- tetragonal mercury thiochromite (I4_1/amd, #141): BLYP (remark: doubtful) D(E) averaged from about 0.4 eV below to about 0.4 eV above EF 0.060 states/eV per atom, degree of spin polarisation around EF 32.29 %